DFT results

* Si3N4/Al0.25Ga0.75N (polar faces), Al atom (bonded to 4 N at 1.88 to 1.91 Å; 4.5 Å from the defect's centre; 5.8 Å into the Al0.25Ga0.75N from the interface at the metal face (0001) of Al0.25Ga0.75N) at interstitial H (charge +1; 3.9 Å into the Al0.25Ga0.75N from the interface at the metal face (0001) of Al0.25Ga0.75N) in a stack: HSE06 (remark: one small model of the interface) Al IAO charge (ground state) 1.08 e
* Al2O3 layer on the (0001) surface of Al0.25Ga0.75N, Al atom (bonded to 3 N at 1.80 to 1.82 Å; 2.4 Å from the defect's centre; 3.3 Å into the Al0.25Ga0.75N from the interface at the Ga face (0001) of Al0.25Ga0.75N) at an N vacancy (charge +3; 4.0 Å into the Al0.25Ga0.75N from the interface at the Ga face (0001) of Al0.25Ga0.75N) in a stack: HSE06 (remark: one small model of the interface; the glass has partly ordered) Al IAO charge (ground state) 1.11 e